Computed values

[PBEsol on HSE06 geometries] AlN, manganese dopant on an aluminum site (MnAl), charge +2, spin 1, about C3v symmetry, nucleus: N with 1 Mn at 1.81 Å and 3 Al at 1.97 to 1.98 Å, 1.81 Å from the atom with the most spin: ¹⁴N Fermi contact hyperfine constant = -1.64 MHz, ¹⁴N anisotropic hyperfine constant b (A∥ = a + 2b) = -1.60 MHz, quadrupolar coupling constant C_Q for nitrogen-14 = 1.48 MHz, spin-up minus spin-down electron count in the atom's Voronoi cell = 0.037 electrons
[PBEsol on HSE06 geometries] cubic BN [F-43m], antisite boron on the nitrogen sublattice (BN), charge -1, spin 1/2, about C3v symmetry, nucleus: N with 4 B at 1.56 Å, 5.04 Å from the atom with the most spin, mean of 3 alike: ¹⁴N Fermi contact hyperfine constant = 0.92 MHz, ¹⁴N anisotropic hyperfine constant b (A∥ = a + 2b) = 0.28 MHz, quadrupolar coupling constant C_Q for nitrogen-14 = -0.10 MHz, spin-up minus spin-down electron count in the atom's Voronoi cell = 0.004 electrons